formula & symmetry & system & method & remark & result & experiment \\
\hline
Si2GeC3 & Cm & - & r²SCAN & - & volume 10.8 Å³ per atom & - \\
SnIr & P-3m1 & Be_Ir, 1 of 18 replaced & r²SCAN & - & lattice constant a 4.028 Å; lattice constant c 5.530 Å; mean distance from the doped site to its 8 nearest neighbours 2.703 Å; change in volume per atom 0.035 % & - \\
SnPb4Se2Te3 & C2/m & (010)-oriented surface, d_slab = 4.4 Å & r²SCAN & - & electron affinity 3.44 eV & - \\
ZrMn2Ge2 & I4/mmm & (100)-oriented surface, d_slab = 7.5 Å & r²SCAN & - & mean distance to the nearest neighbour 2.549 Å; distance between the film's outermost nuclei 6.348 Å; shortest distance between two atoms 2.426 Å & - \\
Ga4AlAs3Sb2 & Cm & neutral Al interstitial, 30-atom cell, from the pure elements & vdW-DF & doubtful: it includes the strain energy of another functional's geometry & defect formation energy 3.32 eV & - \\
IrRuMoO6 & P3m1 & neutral H_i, 36-atom supercell & r²SCAN & doubtful & spin polarisation near the Fermi level 10.57 %; net spin moment of the cell 7.674 μB & - \\
InZn11Ru2 & Pmma & pair in the middle configuration & GGA-PBEsol & - & density of states within about 0.4 eV of the Fermi level 0.375 states/eV per atom; interaction energy of the pair (negative for attraction) -0.092 eV & - \\
Au2RhY & I4/mmm & - & PET-OMat-S (machine-learned potential) & without LO-TO splitting & top optical phonon 177 cm⁻¹ & - \\
SnBePAs & Cc & Al_Be, 1 of 8 replaced & MACE-MPA-0 (machine-learned potential) & - & substitution energy -0.33 eV & - \\
GaIrTiCa & F-43m & - & AM05 & - & hole mass (harmonic mean over directions) 1.047 m_e & - \\
A15 Fe & Pm-3n & (001) surface, 11.6 Å film & HSE & doubtful: it includes the strain energy of another functional's geometry & surface energy 2.01 J/m² & Fe (phase not stated): mean surface energy = 1.95 J/m² (crystal-vapor) \\
Hf3TaS4Se4 & Cm & neutral Se-on-S antisite (site 2 of 4), 24-atom cell & r2SCAN+D3(BJ) & - & mean outward shift of the defect site's first shell of neighbours 0.029 Å; largest shift of a host atom 0.041 Å & - \\
YbPtSb & F-43m & - & GGA-PBEsol & - & density of states within about 0.4 eV of the Fermi level 5.484 states/eV per atom & - \\
PtCo7Si3Ge & Pm & neutral Si vacancy (site 2 of 3), 24-atom cell, from the pure elements & PET-OMat-S (machine-learned potential) & - & defect formation energy 2.98 eV & - \\
Ni4Pt3Fe & Immm & (010)-oriented surface, d_slab = 7.5 Å & GGA-PBEsol & - & surface energy 2.47 J/m² & - \\
ScAg4 & I4/m & - & MVS & - & density of states within about 0.2 eV of the Fermi level 0.363 states/eV per atom & - \\